## CrMoRu6Al4 (Amm2)
r2SCAN+rVV10 results
remark: doubtful: it includes the strain energy of another functional's geometry
mixing energy relative to CrRu3Al2 and MoRu3Al2 in the Cmmm structure: -22.49 meV per atom